B3LYP gives Ba$_{16}$ThSn$_{15}$O$_{48}$ (barium thorium tin oxide) [Fm$\bar{3}$m] a ΔH$_f$ of -2.37 eV per atom. r2SCAN gives GeSi$_{38}$BC$_{39}$As [P1] a magnetic moment per atom of 0.00 Bohr magnetons per atom.